Calculated properties

Crystal, System, Method, Remark, NQCC C_Q for Ga-71 [MHz]
InGaZnO4 in the amorphous phase, "Ga atom (bonded to 5 O; 3.57 Å from the defect) at interstitial H (charge -1; as H on metal; nearest metals Ga at 1.9 Å, In at 1.9 Å, Ga at 3.2 Å, Ga at 3.2 Å and Ga at 3.4 Å)", HSE06 on r²SCAN geometries, such values missed their lab check; a learned potential made the glass; usually not the lowest form at this charge; includes a lasting rearrangement of the glass, -20.0